According to r2SCAN, Al₂CGe (P6₃/mmc) (remark: doubtful) has a density of states within about 0.2 eV of the Fermi level of 0.102 states/eV per atom. According to r2SCAN, N₄NbZr₃ (P4/mmm) has a density of states within about 0.2 eV of the Fermi level of 0.364 states/eV per atom. According to LDA, Ge₂Ni₂Sr (I4/mmm) has a density of states within about 0.2 eV of the Fermi level of 0.630 states/eV per atom. According to PBE+D3, rock-salt LaSb (Fm-3m) (-3% biaxial strain in the (001) plane, other dimensions held) has a density of states within about 0.2 eV of the Fermi level of 0.170 states/eV per atom, a mean Fermi velocity of 4.962 10⁵ m/s, a Drude plasma energy (mean over directions) of 1.821 eV, a Drude plasma energy (in the basal plane) of 1.848 eV, a Drude plasma energy (along c) of 1.766 eV and a resistivity times mean free path, ρλ (mean over directions) of 80.06 10⁻¹⁶ Ω m².